First-principles data

According to LDA, WTa3N4 (P-3m1) has a ΔH_f of -1.26 eV per atom.
According to LDA, trigonal SeSnTe2Zn2 (P-3m1) has a ΔH_f of -0.25 eV per atom.
According to LDA, trigonal As3GaIn2 (P3m1) has a ΔH_f of -0.22 eV per atom.
According to MACE-MPA-0 (machine-learned potential), MgIn2HfO6 (P-6m2) has a ΔH_f of -2.33 eV per atom.
At the PBE level, orthorhombic MgO5Zr2 (Cmcm) shows a ΔH_f of -3.26 eV per atom.
According to PET-OMat-S (machine-learned potential), trigonal C2PtRb2 (P-3m1) has a ΔH_f of -0.14 eV per atom.
At the r2SCAN level, tetragonal O6PbSnSr2 (I4/m) (remark: doubtful: it includes the strain energy of another functional's geometry) shows a ΔH_f of -2.21 eV per atom.
At the PBEsol level, BaPbHf2O6 (P4/mmm) shows a ΔH_f of -2.98 eV per atom.